DFT results

Formula  Space group  Theory  Calculated excess of the least direct gap over the band gap in TASK [eV]
GaS  P-3m1  TASK  0.12
WAs2Te2  R3m  TASK  0.19
GeSi2As3  P6_3/mcm  TASK  0.40
SnGe2O6  P-31m  TASK  0.04